Computed values

Compound, Space group, System, Method, Remark, Computed band gap [eV]
La3RhS2, I4/mmm, -, r2SCAN+SOC, -, 0.00
VSn2PtSe8, P3m1, -, PBEsol+DMFT, -, 0.00
MoSiGe, P3212, -, WC, doubtful: the gap is so narrow that the bands may be crossed or inverted, 0.02
SrPb2Hf3O9, Cmmm, -, HSE06, -, 4.34
ZrCo2Al, Fm-3m, on the lattice of ZrCo2Ga, rev-vdW-DF2+SOC, -, 0.00
Ni5GaP, P4/mmm, "+1.6% biaxial strain in the (100) plane, other dimensions held", HSE12, -, 0.00
Sc3Ni2Cu, P-3m1, "(0001) biaxial strain, ε∥ = -2.4%, ε⊥ = 0", PBEsol, -, 0.00
TiTa2SiC4, R3m, -, PBEsol, -, 0.00
C7H9NO2Se, P1, on the lattice of C7H9NO2S, HSE06+D3(BJ), -, 5.10
NbRh4Al, F-43m, -, LDA, -, 0.00
GeSb2Te4 (GST124), -, "two-dimensional (2D) nanosheet, uniaxial ε = +2% along the shortest lattice translation", HSE06@PBE, -, 0.58
MnGeSe4, C2/m, -, PBEsol+DMFT, -, 0.00